Formula & Symmetry & Case & Method & Remark & Result \\
\hline
tetragonal BeCdSe$_{2}$ & P4$_{1}$2$_{1}$2 & - & r²SCAN+rVV10 & - & volume 23 Å³ per atom \\
AgF3 & P6122 & - & hybrid DFT (HSE06) & - & calculated minimum direct band gap 2.30 eV; calculated electronic band gap E$_{g}$ with SOC included 2.06 eV \\
Ga2Si2O7 & Fdd2 & - & DFT (r2SCAN) & - & D$_{calc}$ 4.28 g/cc; cohesive energy per atom 5.71 eV atom⁻¹ \\
hexagonal Au$_{5}$La & P6/mmm & - & DFT (r2SCAN) & - & D$_{calc}$ 14.74 g/cc; formation energy ΔE$_{cp}$ relative to the most competing phases 66 meV per atom; cohesive energy per atom 4.00 eV atom⁻¹; density of states at the Fermi level 0.42 per eV per atom \\
rhombohedral Ti$_{4}$GeN$_{3}$ & R-3m & - & DFT (PBEsol) & - & D$_{calc}$ 5.79 g/cc; formation energy ΔE$_{cp}$ relative to the most competing phases 39 meV per atom; density of states at the Fermi level 0.55 per eV per atom \\
orthorhombic NiZrH$_{3}$ & Cmcm & (021) slab & PET-MAD & - & adsorption energy of intact H$_{2}$ from a machine-learned potential, with geometries optimized by the same potential -0.22 eV \\
cubic antiperovskite Ca$_{3}$SiO & - & - & DFT (r2SCAN) & - & compression modulus 66 GPa \\
hexagonal Al$_{2}$Ac & P6/mmm & (10-11) slab & DFT (r2SCAN) & - & E$_{surf}$ 1.0 J/m^2 \\
CaGd3Tb4N8 & R-3m & - & DFT (r2SCAN) & - & D$_{calc}$ 8.63 g/cc; formation energy ΔE$_{cp}$ relative to the most competing phases 30 meV per atom; density of states at the Fermi level 0.32 per eV per atom \\
Sr3Te2S & P-3m1 & (01-12) surface & r²SCAN+rVV10 & - & valence band maximum below the vacuum level 4.5 eV \\
orthorhombic SnGaSbO$_{6}$ & Pnc2 & - & DFT (r2SCAN) & - & magnetization M 0.0 μ_B/atom \\
tetragonal Ru$_{4}$Ni$_{2}$Ca$_{2}$KP$_{6}$ & I4/mmm & - & DFT (r2SCAN) & - & average surface energy γ$_{avg}$ of the Wulff particle 0.81 J/m^2; percentage of total facet area from the dominant form in the equilibrium morphology 58 %; flatness of the Wulff polyhedron 3.37; crystal elongation from the Wulff construction 1; sphericity (Wulff construction) 0.74; E$_{f}$ of a 5 nm nanoparticle -0.763 eV atom⁻¹ \\
orthorhombic BiSbSe3 & Pnma & - & r²SCAN+D4 & - & compression modulus 27 GPa \\
monoclinic Ca$_{2}$O$_{4}$H$_{2}$ & C2/m & - & DFT (r2SCAN) & - & ΔE$_{f}$ -2.1 eV atom⁻¹ \\
monoclinic Ag$_{7}$HgAsO$_{8}$STe$_{2}$ & P2$_{1}$ & - & DFT (r2SCAN) & - & D$_{calc}$ 7.10 g/cc; formation energy ΔE$_{cp}$ relative to the most competing phases 33 meV per atom; cohesive energy per atom 3.38 eV atom⁻¹ \\
Bi2TiWO8 & P2221 & - & DFT (r2SCAN) & - & compression modulus 93 GPa \\
Zr2Mo3C5 & P-6m2 & - & DFT (r2SCAN) & - & magnetization M 0.0 μ_B/atom \\
tetragonal InLiI$_{2}$ & I-42d & (100) slab & r²SCAN+rVV10 & perhaps lowered by a distortion & E$_{surf}$ 0.2 J/m^2 \\
tetragonal Na$_{2}$LiAl$_{2}$P$_{3}$O$_{12}$ & I4$_{1}$/acd & - & DFT (r2SCAN) & - & compression modulus 140 GPa \\
tetragonal Al$_{2}$Ag$_{6}$Ni & I4/mmm & (110) slab, no spin & DFT (r2SCAN) & - & E$_{surf}$ 1.1 J/m^2 \\
triclinic Sn$_{8}$In$_{32}$HgS$_{31}$ & P1 & - & DFT (r2SCAN) & - & D$_{calc}$ 4.90 g/cc; formation energy ΔE$_{cp}$ relative to the most competing phases 17 meV per atom; cohesive energy per atom 3.33 eV atom⁻¹ \\
monoclinic Al$_{6}$Co$_{8}$Y$_{9}$Lu & Pm & - & DFT (r2SCAN) & - & formation energy ΔE$_{cp}$ relative to the most competing phases 74 meV per atom; cohesive energy per atom 4.45 eV atom⁻¹; density of states at the Fermi level 0.57 per eV per atom \\
orthorhombic AlFe$_{3}$Ti$_{3}$Sb$_{3}$ & Imm2 & (132) slab, no spin & DFT (r2SCAN) & may be polar & E$_{surf}$ 1.5 J/m^2 \\
ThFe5 & P6/mmm & - & DFT (r2SCAN) & - & maximum magnetic moment on an individual atom 2.69 Bohr magnetons; saturation magnetisation μ_0M_s 1.47 T; absolute DOS spin polarization at E$_{F}$ 59 %; energy by which FM order is favored over the best competing order 132 meV per magnetic atom \\
monoclinic Ti$_{12}$O$_{23}$ & C2/m & - & DFT (PBEsol) & - & modulus of rigidity 64 GPa; elastic modulus (E) 172 GPa \\
rhombohedral Pt$_{2}$Ir$_{5}$Mo & R-3m & - & DFT (r2SCAN) & - & D$_{calc}$ 20.60 g/cc; formation energy ΔE$_{cp}$ relative to the most competing phases 29 meV per atom; cohesive energy per atom 6.74 eV atom⁻¹; density of states at the Fermi level 0.90 per eV per atom \\
rhombohedral Sc$_{2}$CoBiCaI$_{4}$ & R3m & - & hybrid DFT (HSE06) & - & calculated minimum direct band gap 1.47 eV; calculated electronic band gap E$_{g}$ with SOC included 1.08 eV \\
hexagonal InPt & P6$_{3}$/mmc & (10-10) slab & DFT (r2SCAN) & - & workfunction 4.1 eV \\
rhombohedral RuCu$_{3}$O$_{6}$ & R-3 & (12-32) slab & DFT (r2SCAN) & - & r²SCAN ΔE$_{ads}$(H) -1.88 eV; energy of adsorption of CH$_{3}$ (r²SCAN meta-GGA) -0.43 eV; r2SCAN adsorption energy of H relative to that of CH$_{3}$ -1.45 eV \\
orthorhombic MgCs$_{2}$O$_{2}$ & Ibam & - & DFT (r2SCAN) & - & compression modulus 28 GPa \\
rhombohedral Ta$_{2}$Sn$_{4}$Zn$_{5}$O$_{18}$ & R-3 & - & r²SCANh & - & calculated band gap 4.0 eV \\
tetragonal Al$_{3}$ZnCu$_{2}$PS$_{5}$ & P-4 & - & HSEsol & - & calculated minimum direct band gap 2.70 eV; D$_{calc}$ 3.44 g/cc; formation energy ΔE$_{cp}$ relative to the most competing phases 7 meV per atom \\